DFT results

AlB2As3 (R32)
functional: GGA-PBE
volume: 20.7 Å³/atom

Mg4S2SeTe (P3m1)
functional: GGA-PBE
density: 2.876 g/cm³
mean distance to the nearest neighbour: 2.535 Å
lattice constant a: 4.237 Å
lattice constant c: 13.66 Å
mean distance from the Mg site to its 4 nearest neighbours: 2.590 Å